## GaSe, free-standing 2D crystal, uniaxially strained by +1% along a shortest lattice vector
GLLB-SC results
calculated energy gap: 3.08 eV

## PbZrO3 [Cmcm, no. 63]
PBEsol results
conduction-band effective mass: 0.30 m0

## WC-type NbN, +0.5% uniaxial strain parallel to [0001]
LDA results
lowest optical phonon frequency at Γ (imaginary shown as negative): 531.1 cm^-1

## Sn2SSe [Cm]
LDA results
E − E(Pmn21 ordering): 0.907 meV/atom

## fcc Li
PBEsol results
D(E) averaged from about 0.2 eV below to about 0.2 eV above E_F: 0.497 states/eV per atom
Fermi-surface average of v_F: 7.951 10⁵ m/s

## Zr2CO [P4/mmm, no. 123]
r2SCAN results
Debye temperature from elastic wave velocities: 636.1 K

## GeSi7C8 [P3m1, no. 156]
r2SCAN results
conduction-band effective mass: 0.34 m0

## Al2Au [I4/mcm, no. 140], under 9 GPa pressure
PBEsol results
calculated energy gap: 0.00 eV
observed: Al2Au (Fm-3m) at ambient pressure: band gap 0 eV (a metal, no gap)